Relaxed structures from a DFT study of SiH4 adsorbed on Co/Si-terminated CoSi(100) precovered with 1.9 (Cp) per nm²

They can include metastable forms and reference structures, such as a clean host or a free molecule. Learned potentials proposed many of the starting structures, and made any amorphous part.

A slab (C15Co64H19Si65), relaxed in rev-vdW-DF2 with the first 64 atoms held:
163
Lattice="12.4992 0 0 0 12.4992 0 0 0 27.5" pbc="T T F"
Co 0 2.219 6
Co 6.25 2.219 6
Co 3.125 5.344 6
Co 9.374 5.344 6
Co 0 8.469 6
Co 6.25 8.469 6
Co 3.125 11.594 6
Co 9.374 11.594 6
Si 0.983 0 6.055
Si 7.232 0 6.055
Si 4.107 3.125 6.055
Si 10.357 3.125 6.055
Si 0.983 6.25 6.055
Si 7.232 6.25 6.055
Si 4.107 9.374 6.055
Si 10.357 9.374 6.055
Si 4.687 0.58 6.874
Si 10.937 0.58 6.874
Co 2.468 1.562 6.929
Co 8.718 1.562 6.929
Si 1.562 3.704 6.874
Si 7.812 3.704 6.874
Co 5.593 4.687 6.929
Co 11.842 4.687 6.929
Si 4.687 6.829 6.874
Si 10.937 6.829 6.874
Co 2.468 7.812 6.929
Co 8.718 7.812 6.929
Si 1.562 9.954 6.874
Si 7.812 9.954 6.874
Co 5.593 10.937 6.929
Co 11.842 10.937 6.929
Co 4.687 2.468 8.21
Co 10.937 2.468 8.21
Co 1.562 5.593 8.21
Co 7.812 5.593 8.21
Co 4.687 8.718 8.21
Co 10.937 8.718 8.21
Co 1.562 11.842 8.21
Co 7.812 11.842 8.21
Si 0.58 1.562 8.264
Si 6.829 1.562 8.264
Si 3.704 4.687 8.264
Si 9.954 4.687 8.264
Si 0.58 7.812 8.264
Si 6.829 7.812 8.264
Si 3.704 10.937 8.264
Si 9.954 10.937 8.264
Co 5.344 0 9.138
Co 11.594 0 9.138
Si 3.125 0.983 9.084
Si 9.374 0.983 9.084
Co 2.219 3.125 9.138
Co 8.469 3.125 9.138
Si 0 4.107 9.084
Si 6.25 4.107 9.084
Co 5.344 6.25 9.138
Co 11.594 6.25 9.138
Si 3.125 7.232 9.084
Si 9.374 7.232 9.084
Co 2.219 9.374 9.138
Co 8.469 9.374 9.138
Si 0 10.357 9.084
Si 6.25 10.357 9.084
Co 0.011 2.223 10.42
Co 6.259 2.228 10.422
Co 3.137 5.34 10.414
Co 9.391 5.342 10.414
Co 0.015 8.475 10.42
Co 6.264 8.479 10.419
Co 3.145 11.596 10.418
Co 9.398 11.599 10.417
Si 0.983 0 10.491
Si 7.234 0.009 10.488
Si 4.106 3.119 10.503
Si 10.356 3.115 10.494
Si 0.98 6.25 10.488
Si 7.234 6.254 10.489
Si 4.113 9.379 10.485
Si 10.361 9.366 10.492
Si 4.701 0.551 11.349
Si 10.955 0.55 11.35
Co 2.473 1.519 11.322
Co 8.721 1.528 11.319
Si 1.57 3.695 11.283
Si 7.812 3.697 11.283
Co 5.588 4.697 11.348
Co 11.849 4.676 11.338
Si 4.699 6.822 11.311
Si 10.95 6.798 11.344
Co 2.479 7.779 11.29
Co 8.728 7.776 11.311
Si 1.576 9.933 11.295
Si 7.828 9.951 11.278
Co 5.609 10.934 11.337
Co 11.857 10.925 11.344
Co 4.699 2.441 12.597
Co 10.947 2.442 12.588
Co 1.626 5.619 12.6
Co 7.864 5.612 12.59
Co 4.724 8.72 12.585
Co 10.956 8.688 12.584
Co 1.626 11.838 12.592
Co 7.88 11.869 12.589
Si 9.975 4.675 12.831
Si 6.855 7.787 12.842
Si 3.735 10.918 12.829
Si 9.992 10.926 12.835
Si 0.588 1.514 12.866
Si 6.831 1.522 12.861
Si 3.747 4.656 12.88
Si 0.589 7.767 12.87
Co 2.201 3.091 13.346
Co 8.466 9.341 13.343
Co 8.438 3.103 13.352
Si 0.106 4.004 13.443
Si 3.203 7.197 13.436
Co 2.227 9.301 13.394
Si 6.381 10.268 13.443
Si 6.336 4.029 13.458
Co 11.648 6.098 13.548
Si 0.118 10.241 13.457
Si 3.16 0.953 13.586
Si 9.411 0.966 13.58
Co 5.383 6.155 13.556
Si 9.42 7.199 13.579
Co 5.403 12.337 13.558
Co 11.66 12.339 13.561
H 6.039 6.733 14.79
C 10.713 5.943 15.445
C 4.429 12.149 15.435
C 10.687 12.181 15.436
C 3.331 0.666 15.57
C 9.582 0.689 15.568
H 10.579 4.877 15.627
C 9.574 6.913 15.573
H 4.249 11.088 15.61
H 10.518 11.12 15.619
C 5.656 0.321 15.678
C 11.911 0.364 15.67
C 11.915 6.665 15.672
Si 4.79 5.832 15.772
H 3.49 5.073 15.876
H 0.387 6.215 15.874
H 6.594 12.314 15.901
H 0.353 12.366 15.898
H 2.372 0.357 15.997
H 8.622 0.376 15.994
H 8.613 6.57 15.975
C 5.354 1.681 16.084
C 11.598 1.723 16.077
C 4 1.871 16.077
C 10.241 1.9 16.075
C 11.556 8.014 16.07
C 10.193 8.145 16.073
H 6.1 2.436 16.335
H 12.342 2.479 16.33
H 3.486 2.809 16.29
H 9.71 2.825 16.301
H 12.276 8.794 16.319
H 9.631 9.052 16.3
H 5.771 5.029 16.583
H 4.55 7.086 16.565

A slab (C15Co64H19Si65), relaxed in rev-vdW-DF2 with the first 64 atoms held:
163
Lattice="12.4992 0 0 0 12.4992 0 0 0 27.5" pbc="T T F"
Co 0 2.219 6
Co 6.25 2.219 6
Co 3.125 5.344 6
Co 9.374 5.344 6
Co 0 8.469 6
Co 6.25 8.469 6
Co 3.125 11.594 6
Co 9.374 11.594 6
Si 0.983 0 6.055
Si 7.232 0 6.055
Si 4.107 3.125 6.055
Si 10.357 3.125 6.055
Si 0.983 6.25 6.055
Si 7.232 6.25 6.055
Si 4.107 9.374 6.055
Si 10.357 9.374 6.055
Si 4.687 0.58 6.874
Si 10.937 0.58 6.874
Co 2.468 1.562 6.929
Co 8.718 1.562 6.929
Si 1.562 3.704 6.874
Si 7.812 3.704 6.874
Co 5.593 4.687 6.929
Co 11.842 4.687 6.929
Si 4.687 6.829 6.874
Si 10.937 6.829 6.874
Co 2.468 7.812 6.929
Co 8.718 7.812 6.929
Si 1.562 9.954 6.874
Si 7.812 9.954 6.874
Co 5.593 10.937 6.929
Co 11.842 10.937 6.929
Co 4.687 2.468 8.21
Co 10.937 2.468 8.21
Co 1.562 5.593 8.21
Co 7.812 5.593 8.21
Co 4.687 8.718 8.21
Co 10.937 8.718 8.21
Co 1.562 11.842 8.21
Co 7.812 11.842 8.21
Si 0.58 1.562 8.264
Si 6.829 1.562 8.264
Si 3.704 4.687 8.264
Si 9.954 4.687 8.264
Si 0.58 7.812 8.264
Si 6.829 7.812 8.264
Si 3.704 10.937 8.264
Si 9.954 10.937 8.264
Co 5.344 0 9.138
Co 11.594 0 9.138
Si 3.125 0.983 9.084
Si 9.374 0.983 9.084
Co 2.219 3.125 9.138
Co 8.469 3.125 9.138
Si 0 4.107 9.084
Si 6.25 4.107 9.084
Co 5.344 6.25 9.138
Co 11.594 6.25 9.138
Si 3.125 7.232 9.084
Si 9.374 7.232 9.084
Co 2.219 9.374 9.138
Co 8.469 9.374 9.138
Si 0 10.357 9.084
Si 6.25 10.357 9.084
Co 0.015 2.228 10.418
Co 6.265 2.224 10.423
Co 3.149 5.349 10.415
Co 9.393 5.343 10.421
Co 0.008 8.478 10.42
Co 6.262 8.474 10.421
Co 3.142 11.593 10.415
Co 9.387 11.589 10.415
Si 0.984 0.006 10.491
Si 7.231 0.001 10.491
Si 4.111 3.115 10.493
Si 10.363 3.129 10.483
Si 0.985 6.255 10.482
Si 7.232 6.252 10.486
Si 4.108 9.365 10.492
Si 10.357 9.37 10.504
Si 4.701 0.548 11.346
Si 10.947 0.575 11.313
Co 2.48 1.527 11.314
Co 8.728 1.534 11.298
Si 1.579 3.7 11.275
Si 7.824 3.68 11.301
Co 5.598 4.676 11.345
Co 11.858 4.686 11.326
Si 4.707 6.801 11.347
Si 10.945 6.805 11.336
Co 2.473 7.776 11.315
Co 8.726 7.766 11.323
Si 1.564 9.948 11.282
Si 7.823 9.939 11.288
Co 5.6 10.925 11.339
Co 11.839 10.952 11.349
Co 4.706 2.439 12.588
Co 10.974 2.477 12.586
Co 1.632 5.618 12.583
Co 7.86 5.586 12.576
Co 4.697 8.692 12.586
Co 10.953 8.69 12.604
Co 1.613 11.862 12.591
Co 7.875 11.861 12.603
Si 3.741 4.675 12.84
Si 9.976 4.683 12.818
Si 0.589 7.768 12.827
Si 3.723 10.923 12.831
Si 0.604 1.533 12.855
Si 6.839 1.518 12.872
Si 6.838 7.764 12.864
Si 9.995 10.9 12.87
Co 2.206 3.097 13.344
Si 9.45 0.954 13.445
Co 8.475 3.06 13.417
Si 0.12 4.031 13.429
Co 2.189 9.346 13.353
Co 8.458 9.324 13.359
Si 6.358 10.25 13.442
Si 6.359 4.004 13.462
Si 0.088 10.28 13.453
Si 3.165 0.954 13.581
Co 5.401 6.108 13.563
Co 11.638 6.123 13.551
Si 3.16 7.201 13.567
Si 9.418 7.173 13.612
Co 5.398 12.345 13.55
Co 11.619 12.405 13.562
H 12.149 0.538 14.83
C 11.118 6.842 15.437
C 4.457 12.189 15.445
C 4.442 5.976 15.454
C 3.324 0.666 15.573
C 3.289 6.929 15.565
C 9.611 6.868 15.581
H 11.718 7.736 15.611
H 4.316 11.124 15.625
C 5.663 0.404 15.674
H 4.327 4.911 15.654
C 11.557 5.509 15.665
C 5.628 6.727 15.675
Si 11.082 11.829 15.736
H 10.025 10.747 15.774
H 6.604 6.299 15.891
H 6.632 12.447 15.877
H 2.362 0.329 15.976
C 10.385 4.714 16.033
H 0.072 5.25 15.971
C 9.272 5.501 16.013
H 2.327 6.578 15.955
C 5.313 1.755 16.072
C 3.951 1.895 16.073
H 9.169 7.71 16.132
C 5.245 8.073 16.058
C 3.88 8.177 16.057
H 8.26 5.149 16.21
H 6.038 2.53 16.32
H 3.396 2.808 16.296
H 10.409 3.648 16.259
H 5.949 8.869 16.299
H 3.299 9.076 16.271
H 10.488 0.449 16.551
H 12.211 11.284 16.567

A slab (C15Co64H19Si65), relaxed in rev-vdW-DF2 with the first 64 atoms held:
163
Lattice="12.4992 0 0 0 12.4992 0 0 0 27.5" pbc="T T F"
Co 0 2.219 6
Co 6.25 2.219 6
Co 3.125 5.344 6
Co 9.374 5.344 6
Co 0 8.469 6
Co 6.25 8.469 6
Co 3.125 11.594 6
Co 9.374 11.594 6
Si 0.983 0 6.055
Si 7.232 0 6.055
Si 4.107 3.125 6.055
Si 10.357 3.125 6.055
Si 0.983 6.25 6.055
Si 7.232 6.25 6.055
Si 4.107 9.374 6.055
Si 10.357 9.374 6.055
Si 4.687 0.58 6.874
Si 10.937 0.58 6.874
Co 2.468 1.562 6.929
Co 8.718 1.562 6.929
Si 1.562 3.704 6.874
Si 7.812 3.704 6.874
Co 5.593 4.687 6.929
Co 11.842 4.687 6.929
Si 4.687 6.829 6.874
Si 10.937 6.829 6.874
Co 2.468 7.812 6.929
Co 8.718 7.812 6.929
Si 1.562 9.954 6.874
Si 7.812 9.954 6.874
Co 5.593 10.937 6.929
Co 11.842 10.937 6.929
Co 4.687 2.468 8.21
Co 10.937 2.468 8.21
Co 1.562 5.593 8.21
Co 7.812 5.593 8.21
Co 4.687 8.718 8.21
Co 10.937 8.718 8.21
Co 1.562 11.842 8.21
Co 7.812 11.842 8.21
Si 0.58 1.562 8.264
Si 6.829 1.562 8.264
Si 3.704 4.687 8.264
Si 9.954 4.687 8.264
Si 0.58 7.812 8.264
Si 6.829 7.812 8.264
Si 3.704 10.937 8.264
Si 9.954 10.937 8.264
Co 5.344 0 9.138
Co 11.594 0 9.138
Si 3.125 0.983 9.084
Si 9.374 0.983 9.084
Co 2.219 3.125 9.138
Co 8.469 3.125 9.138
Si 0 4.107 9.084
Si 6.25 4.107 9.084
Co 5.344 6.25 9.138
Co 11.594 6.25 9.138
Si 3.125 7.232 9.084
Si 9.374 7.232 9.084
Co 2.219 9.374 9.138
Co 8.469 9.374 9.138
Si 0 10.357 9.084
Si 6.25 10.357 9.084
Co 0.014 2.229 10.421
Co 6.263 2.227 10.42
Co 3.148 5.348 10.418
Co 9.396 5.345 10.419
Co 0.011 8.477 10.422
Co 6.261 8.472 10.421
Co 3.137 11.595 10.416
Co 9.384 11.588 10.416
Si 0.984 0.008 10.492
Si 7.227 0.001 10.488
Si 4.11 3.118 10.492
Si 10.365 3.129 10.489
Si 0.984 6.256 10.488
Si 7.234 6.25 10.492
Si 4.106 9.366 10.493
Si 10.357 9.367 10.497
Si 4.697 0.55 11.344
Si 10.948 0.571 11.306
Co 2.477 1.527 11.319
Co 8.727 1.532 11.282
Si 1.577 3.698 11.284
Si 7.825 3.686 11.293
Co 5.608 4.677 11.344
Co 11.858 4.684 11.343
Si 4.704 6.8 11.349
Si 10.952 6.801 11.349
Co 2.473 7.778 11.316
Co 8.724 7.77 11.323
Si 7.819 9.946 11.282
Si 1.565 9.955 11.278
Co 5.598 10.927 11.337
Co 11.838 10.947 11.341
Co 4.702 2.443 12.582
Co 10.977 2.453 12.596
Co 1.63 5.619 12.59
Co 7.878 5.59 12.595
Co 4.697 8.693 12.586
Co 10.949 8.692 12.594
Co 1.604 11.877 12.604
Co 7.878 11.873 12.605
Si 3.74 4.678 12.832
Si 9.99 4.666 12.837
Si 3.722 10.933 12.837
Si 0.607 1.524 12.87
Si 6.832 1.528 12.865
Si 0.586 7.769 12.858
Si 6.834 7.759 12.858
Si 9.99 10.895 12.858
Co 8.445 9.343 13.345
Co 2.189 9.355 13.341
Si 9.424 0.951 13.422
Co 2.214 3.094 13.353
Co 8.477 3.055 13.393
Si 0.129 4.023 13.45
Si 0.086 10.271 13.445
Si 6.351 10.254 13.44
Si 6.367 3.994 13.459
Co 5.405 12.354 13.541
Si 3.179 0.953 13.595
Co 5.409 6.088 13.562
Co 11.651 6.093 13.562
Si 3.159 7.219 13.578
Si 9.412 7.206 13.584
Co 11.61 12.376 13.584
H 10.923 0.424 14.808
C 4.43 5.94 15.437
C 10.672 5.936 15.444
C 4.511 12.216 15.451
C 3.376 0.687 15.589
H 4.249 4.881 15.618
H 10.476 4.879 15.624
C 3.335 6.959 15.566
C 9.59 6.969 15.572
H 4.38 11.153 15.648
C 5.715 0.442 15.657
C 5.661 6.607 15.671
C 11.912 6.588 15.676
Si 12.17 12.004 15.807
H 6.69 12.493 15.848
H 0.342 6.069 15.904
H 6.597 6.1 15.9
H 2.429 0.35 16.021
H 2.375 6.659 15.999
H 8.63 6.682 16.014
H 0.802 11.031 16.05
C 5.362 1.794 16.054
C 3.999 1.923 16.071
C 5.364 7.972 16.072
C 11.633 7.959 16.068
C 4.01 8.166 16.066
C 10.282 8.172 16.059
H 6.084 2.574 16.295
H 3.437 2.829 16.303
H 6.117 8.72 16.322
H 12.393 8.7 16.313
H 3.489 9.099 16.287
H 9.786 9.123 16.26
H 0.156 0.772 16.458
H 11.061 11.478 16.673

A slab (C15Co64H19Si65), relaxed in rev-vdW-DF2 with the first 64 atoms held:
163
Lattice="12.4992 0 0 0 12.4992 0 0 0 27.5" pbc="T T F"
Co 0 2.219 6
Co 6.25 2.219 6
Co 3.125 5.344 6
Co 9.374 5.344 6
Co 0 8.469 6
Co 6.25 8.469 6
Co 3.125 11.594 6
Co 9.374 11.594 6
Si 0.983 0 6.055
Si 7.232 0 6.055
Si 4.107 3.125 6.055
Si 10.357 3.125 6.055
Si 0.983 6.25 6.055
Si 7.232 6.25 6.055
Si 4.107 9.374 6.055
Si 10.357 9.374 6.055
Si 4.687 0.58 6.874
Si 10.937 0.58 6.874
Co 2.468 1.562 6.929
Co 8.718 1.562 6.929
Si 1.562 3.704 6.874
Si 7.812 3.704 6.874
Co 5.593 4.687 6.929
Co 11.842 4.687 6.929
Si 4.687 6.829 6.874
Si 10.937 6.829 6.874
Co 2.468 7.812 6.929
Co 8.718 7.812 6.929
Si 1.562 9.954 6.874
Si 7.812 9.954 6.874
Co 5.593 10.937 6.929
Co 11.842 10.937 6.929
Co 4.687 2.468 8.21
Co 10.937 2.468 8.21
Co 1.562 5.593 8.21
Co 7.812 5.593 8.21
Co 4.687 8.718 8.21
Co 10.937 8.718 8.21
Co 1.562 11.842 8.21
Co 7.812 11.842 8.21
Si 0.58 1.562 8.264
Si 6.829 1.562 8.264
Si 3.704 4.687 8.264
Si 9.954 4.687 8.264
Si 0.58 7.812 8.264
Si 6.829 7.812 8.264
Si 3.704 10.937 8.264
Si 9.954 10.937 8.264
Co 5.344 0 9.138
Co 11.594 0 9.138
Si 3.125 0.983 9.084
Si 9.374 0.983 9.084
Co 2.219 3.125 9.138
Co 8.469 3.125 9.138
Si 0 4.107 9.084
Si 6.25 4.107 9.084
Co 5.344 6.25 9.138
Co 11.594 6.25 9.138
Si 3.125 7.232 9.084
Si 9.374 7.232 9.084
Co 2.219 9.374 9.138
Co 8.469 9.374 9.138
Si 0 10.357 9.084
Si 6.25 10.357 9.084
Co 0.014 2.227 10.418
Co 6.264 2.229 10.42
Co 3.148 5.345 10.415
Co 9.397 5.348 10.421
Co 0.012 8.47 10.423
Co 6.259 8.46 10.417
Co 3.137 11.606 10.429
Co 9.39 11.595 10.418
Si 0.982 0.013 10.495
Si 7.234 0 10.491
Si 4.114 3.131 10.489
Si 10.361 3.115 10.492
Si 0.986 6.252 10.483
Si 7.236 6.258 10.489
Si 4.102 9.361 10.491
Si 10.357 9.364 10.496
Si 4.708 0.571 11.29
Si 10.957 0.55 11.343
Co 8.731 1.525 11.318
Co 2.461 1.572 11.349
Si 1.58 3.688 11.299
Si 7.83 3.701 11.283
Co 5.614 4.683 11.339
Co 11.853 4.678 11.336
Si 4.701 6.799 11.34
Si 10.954 6.8 11.35
Co 2.47 7.77 11.326
Co 8.724 7.782 11.322
Si 1.566 9.947 11.288
Si 7.806 9.948 11.279
Co 5.601 10.906 11.296
Co 11.845 10.927 11.341
Co 10.963 2.439 12.589
Co 4.739 2.473 12.595
Co 1.617 5.568 12.575
Co 7.876 5.626 12.595
Co 4.696 8.689 12.584
Co 10.948 8.686 12.595
Co 1.607 11.871 12.605
Co 7.857 11.868 12.599
Si 3.731 4.664 12.814
Si 9.988 4.688 12.829
Si 9.977 10.921 12.824
Si 0.589 1.512 12.903
Si 6.863 1.548 12.856
Si 0.586 7.75 12.865
Si 6.83 7.774 12.862
Si 3.739 10.899 12.859
Co 8.478 3.097 13.35
Co 8.433 9.36 13.348
Si 3.228 0.901 13.429
Si 0.088 3.986 13.439
Si 6.39 4.029 13.45
Co 2.195 9.337 13.353
Si 0.097 10.256 13.449
Si 6.326 10.294 13.435
Co 5.341 12.437 13.389
Si 9.416 0.94 13.567
Co 2.256 3.035 13.57
Co 5.389 6.093 13.553
Co 11.668 6.073 13.571
Si 3.156 7.192 13.573
Si 9.404 7.224 13.591
Co 11.637 12.355 13.566
H 2.293 3.85 14.836
C 10.682 5.91 15.433
C 4.43 5.964 15.441
C 10.674 12.207 15.459
C 9.502 0.637 15.56
H 4.256 4.906 15.634
H 10.487 4.852 15.609
C 9.599 6.941 15.572
C 3.33 6.98 15.563
H 10.575 11.138 15.642
C 11.843 0.475 15.709
Si 2.725 2.311 15.725
C 5.657 6.639 15.667
C 11.924 6.559 15.671
H 0.327 0.06 15.929
H 8.533 0.265 15.911
H 2.779 0.796 15.89
H 0.35 6.036 15.911
H 6.596 6.136 15.893
H 8.641 6.647 16.015
H 2.376 6.68 16.009
C 4.003 8.197 16.043
C 11.427 1.812 16.089
C 10.06 1.891 16.067
C 11.642 7.925 16.083
C 5.356 8.007 16.052
C 10.291 8.134 16.082
H 4.076 2.744 16.208
H 3.489 9.14 16.24
H 9.459 2.778 16.277
H 12.403 8.663 16.338
H 6.105 8.762 16.291
H 9.784 9.073 16.31
H 12.109 2.62 16.35
H 1.742 2.7 16.793

A slab (C15Co64H19Si65), relaxed in rev-vdW-DF2 with the first 64 atoms held:
163
Lattice="12.4992 0 0 0 12.4992 0 0 0 27.5" pbc="T T F"
Co 0 2.219 6
Co 6.25 2.219 6
Co 3.125 5.344 6
Co 9.374 5.344 6
Co 0 8.469 6
Co 6.25 8.469 6
Co 3.125 11.594 6
Co 9.374 11.594 6
Si 0.983 0 6.055
Si 7.232 0 6.055
Si 4.107 3.125 6.055
Si 10.357 3.125 6.055
Si 0.983 6.25 6.055
Si 7.232 6.25 6.055
Si 4.107 9.374 6.055
Si 10.357 9.374 6.055
Si 4.687 0.58 6.874
Si 10.937 0.58 6.874
Co 2.468 1.562 6.929
Co 8.718 1.562 6.929
Si 1.562 3.704 6.874
Si 7.812 3.704 6.874
Co 5.593 4.687 6.929
Co 11.842 4.687 6.929
Si 4.687 6.829 6.874
Si 10.937 6.829 6.874
Co 2.468 7.812 6.929
Co 8.718 7.812 6.929
Si 1.562 9.954 6.874
Si 7.812 9.954 6.874
Co 5.593 10.937 6.929
Co 11.842 10.937 6.929
Co 4.687 2.468 8.21
Co 10.937 2.468 8.21
Co 1.562 5.593 8.21
Co 7.812 5.593 8.21
Co 4.687 8.718 8.21
Co 10.937 8.718 8.21
Co 1.562 11.842 8.21
Co 7.812 11.842 8.21
Si 0.58 1.562 8.264
Si 6.829 1.562 8.264
Si 3.704 4.687 8.264
Si 9.954 4.687 8.264
Si 0.58 7.812 8.264
Si 6.829 7.812 8.264
Si 3.704 10.937 8.264
Si 9.954 10.937 8.264
Co 5.344 0 9.138
Co 11.594 0 9.138
Si 3.125 0.983 9.084
Si 9.374 0.983 9.084
Co 2.219 3.125 9.138
Co 8.469 3.125 9.138
Si 0 4.107 9.084
Si 6.25 4.107 9.084
Co 5.344 6.25 9.138
Co 11.594 6.25 9.138
Si 3.125 7.232 9.084
Si 9.374 7.232 9.084
Co 2.219 9.374 9.138
Co 8.469 9.374 9.138
Si 0 10.357 9.084
Si 6.25 10.357 9.084
Co 0.011 2.222 10.422
Co 6.261 2.213 10.418
Co 3.138 5.34 10.421
Co 9.385 5.346 10.418
Co 0.016 8.478 10.42
Co 6.261 8.478 10.425
Co 3.145 11.597 10.42
Co 9.399 11.599 10.42
Si 0.985 0.002 10.491
Si 7.236 0.009 10.488
Si 4.106 3.112 10.492
Si 10.355 3.115 10.492
Si 0.981 6.255 10.485
Si 7.231 6.25 10.495
Si 4.112 9.376 10.496
Si 10.362 9.369 10.491
Si 4.702 0.553 11.346
Co 2.473 1.524 11.322
Co 8.724 1.535 11.321
Si 1.568 3.697 11.283
Si 7.806 3.703 11.282
Co 5.604 4.663 11.302
Co 11.841 4.677 11.333
Si 4.692 6.821 11.305
Si 10.951 6.802 11.341
Co 2.486 7.778 11.3
Co 8.728 7.775 11.318
Si 1.58 9.936 11.295
Si 7.831 9.952 11.28
Co 5.611 10.934 11.339
Co 11.861 10.928 11.344
Si 10.955 0.553 11.35
Co 4.7 2.449 12.588
Co 10.947 2.445 12.591
Co 1.611 5.62 12.59
Co 7.863 5.626 12.611
Co 4.736 8.734 12.613
Co 10.958 8.693 12.582
Co 1.627 11.848 12.597
Co 7.883 11.876 12.591
Si 9.977 4.677 12.825
Si 3.733 10.927 12.828
Si 9.995 10.934 12.83
Si 0.584 1.514 12.859
Si 6.832 1.529 12.856
Si 3.738 4.665 12.854
Si 0.594 7.771 12.863
Si 6.865 7.795 12.852
Co 2.198 3.098 13.349
Co 8.479 9.347 13.346
Co 8.434 3.113 13.351
Si 0.099 4.01 13.438
Si 6.327 4.054 13.444
Co 5.338 6.194 13.408
Co 2.227 9.304 13.387
Si 6.393 10.28 13.444
Co 11.648 6.11 13.544
Si 3.219 7.188 13.462
Si 0.121 10.244 13.456
Si 3.164 0.964 13.585
Si 9.407 0.976 13.586
Si 9.429 7.199 13.585
Co 5.404 12.342 13.559
Co 11.661 12.338 13.562
C 10.742 5.973 15.45
C 4.424 12.184 15.441
C 10.685 12.172 15.436
C 3.359 0.736 15.573
C 9.59 0.69 15.573
H 10.628 4.907 15.647
C 11.934 6.72 15.65
C 9.592 6.927 15.586
H 4.211 11.13 15.616
H 10.506 11.112 15.613
C 5.676 0.315 15.669
C 11.918 0.341 15.666
H 0.422 6.293 15.822
H 0.357 12.335 15.892
H 6.596 12.279 15.898
H 8.63 0.386 16.004
H 2.399 0.466 16.029
C 4.076 1.929 16.049
H 8.633 6.576 15.983
C 5.421 1.691 16.057
C 11.619 1.704 16.069
C 10.265 1.895 16.074
C 11.56 8.063 16.052
C 10.195 8.17 16.076
H 3.597 2.89 16.236
H 6.197 2.423 16.285
H 12.372 2.457 16.301
H 9.747 2.83 16.295
H 12.27 8.856 16.286
H 9.62 9.068 16.306
H 1.558 4.237 16.528
Si 1.374 4.556 17.978
H 12.418 4.54 18.296
H 1.942 5.906 18.254
H 2.084 3.53 18.793

A slab (C15Co64H19Si65), relaxed in rev-vdW-DF2 with the first 64 atoms held:
163
Lattice="12.4992 0 0 0 12.4992 0 0 0 27.5" pbc="T T F"
Co 0 2.219 6
Co 6.25 2.219 6
Co 3.125 5.344 6
Co 9.374 5.344 6
Co 0 8.469 6
Co 6.25 8.469 6
Co 3.125 11.594 6
Co 9.374 11.594 6
Si 0.983 0 6.055
Si 7.232 0 6.055
Si 4.107 3.125 6.055
Si 10.357 3.125 6.055
Si 0.983 6.25 6.055
Si 7.232 6.25 6.055
Si 4.107 9.374 6.055
Si 10.357 9.374 6.055
Si 4.687 0.58 6.874
Si 10.937 0.58 6.874
Co 2.468 1.562 6.929
Co 8.718 1.562 6.929
Si 1.562 3.704 6.874
Si 7.812 3.704 6.874
Co 5.593 4.687 6.929
Co 11.842 4.687 6.929
Si 4.687 6.829 6.874
Si 10.937 6.829 6.874
Co 2.468 7.812 6.929
Co 8.718 7.812 6.929
Si 1.562 9.954 6.874
Si 7.812 9.954 6.874
Co 5.593 10.937 6.929
Co 11.842 10.937 6.929
Co 4.687 2.468 8.21
Co 10.937 2.468 8.21
Co 1.562 5.593 8.21
Co 7.812 5.593 8.21
Co 4.687 8.718 8.21
Co 10.937 8.718 8.21
Co 1.562 11.842 8.21
Co 7.812 11.842 8.21
Si 0.58 1.562 8.264
Si 6.829 1.562 8.264
Si 3.704 4.687 8.264
Si 9.954 4.687 8.264
Si 0.58 7.812 8.264
Si 6.829 7.812 8.264
Si 3.704 10.937 8.264
Si 9.954 10.937 8.264
Co 5.344 0 9.138
Co 11.594 0 9.138
Si 3.125 0.983 9.084
Si 9.374 0.983 9.084
Co 2.219 3.125 9.138
Co 8.469 3.125 9.138
Si 0 4.107 9.084
Si 6.25 4.107 9.084
Co 5.344 6.25 9.138
Co 11.594 6.25 9.138
Si 3.125 7.232 9.084
Si 9.374 7.232 9.084
Co 2.219 9.374 9.138
Co 8.469 9.374 9.138
Si 0 10.357 9.084
Si 6.25 10.357 9.084
Co 0.011 2.222 10.422
Co 6.261 2.213 10.419
Co 3.138 5.34 10.422
Co 9.386 5.347 10.418
Co 0.016 8.477 10.421
Co 6.261 8.479 10.426
Co 3.145 11.597 10.419
Co 9.399 11.599 10.42
Si 0.984 0.001 10.49
Si 7.237 0.009 10.488
Si 4.106 3.113 10.491
Si 10.355 3.115 10.492
Si 0.981 6.254 10.486
Si 7.232 6.251 10.495
Si 4.113 9.376 10.496
Si 10.362 9.368 10.492
Si 4.702 0.554 11.345
Co 2.472 1.523 11.321
Co 8.724 1.535 11.322
Si 1.568 3.696 11.282
Si 7.806 3.704 11.282
Co 5.604 4.664 11.301
Co 11.842 4.676 11.333
Si 4.693 6.821 11.304
Si 10.952 6.801 11.344
Co 2.486 7.778 11.3
Co 8.728 7.776 11.32
Si 1.579 9.935 11.295
Si 7.83 9.953 11.282
Co 5.61 10.936 11.341
Co 11.86 10.927 11.344
Si 10.955 0.552 11.351
Co 4.7 2.449 12.587
Co 10.947 2.445 12.59
Co 1.611 5.618 12.591
Co 7.864 5.627 12.612
Co 4.736 8.735 12.614
Co 10.959 8.693 12.584
Co 1.625 11.845 12.594
Co 7.883 11.878 12.593
Si 9.977 4.677 12.824
Si 3.732 10.926 12.828
Si 9.994 10.934 12.83
Si 0.583 1.513 12.856
Si 6.832 1.532 12.856
Si 3.739 4.665 12.853
Si 0.593 7.768 12.865
Si 6.865 7.796 12.853
Co 2.201 3.095 13.347
Co 8.478 9.35 13.347
Co 8.435 3.115 13.35
Si 0.102 4.005 13.439
Si 6.329 4.055 13.444
Co 5.338 6.194 13.407
Co 2.227 9.302 13.388
Si 6.391 10.286 13.449
Co 11.651 6.103 13.545
Si 3.219 7.188 13.461
Si 0.121 10.242 13.457
Si 3.162 0.959 13.58
Si 9.407 0.979 13.588
Si 9.43 7.201 13.587
Co 11.663 12.337 13.563
Co 5.398 12.351 13.559
C 10.733 5.951 15.445
C 4.422 12.2 15.446
C 10.684 12.171 15.434
C 3.336 0.73 15.571
C 9.593 0.694 15.574
H 10.597 4.886 15.63
C 9.6 6.925 15.584
H 4.23 11.142 15.624
H 10.5 11.112 15.609
C 11.919 0.334 15.668
C 5.658 0.359 15.673
C 11.94 6.672 15.659
H 0.416 6.221 15.843
H 0.354 12.322 15.894
H 6.591 12.345 15.899
H 2.375 0.44 16.01
H 8.633 0.392 16.006
H 8.639 6.588 15.987
C 5.373 1.73 16.059
C 11.626 1.697 16.079
C 4.022 1.938 16.051
C 10.273 1.894 16.081
C 11.589 8.02 16.068
C 10.226 8.154 16.083
H 3.519 2.887 16.242
H 12.382 2.444 16.326
H 6.132 2.477 16.29
H 9.758 2.828 16.311
H 12.313 8.798 16.31
H 9.67 9.063 16.314
H 1.325 4.197 17.375
Si 0.791 4.804 18.632
H 11.801 4.758 18.597
H 1.249 6.219 18.72
H 1.297 4.031 19.8
